strontium fluoride (Fm3̄m), fluorite-type structure, in tension along [100], other stresses relaxed | DFT (r2SCAN) (remark: past the first instability in r2SCAN) | smallest fluorine–fluorine separation at maximum stress between atoms that were neighbours at zero strain 2.86 Å | longest F–F bond length at peak stress (bonds as defined in the unstrained crystal) 4.34 Å | shortest Sr–F bond length at peak stress among bonds present in the unstrained crystal 2.97 Å | length of the longest original Sr–F bond at the stress maximum 2.97 Å